Simulation summary

compound  system  functional  remark  infrared intensity per cell for polarization perpendicular to the surface [km/mol]
a-SiO2 surface at a coverage of 4.1 OH/nm²  band of the Si-O stretch of OH bonded to Si (the 2nd highest in wavenumber of 3 such; 2 modes per cell) at the reacting site before the step O-H* + O-SiMe2(NMe2)* → (O)2SiMe2* + HNMe2 (earlier: SiMe2(NMe2)2 binds at O-H and loses NMe2 as HNMe2), cell area 1.5 nm²  r²SCAN+rVV10  not checked against measurements; one small patch, and a learned potential made the glass  170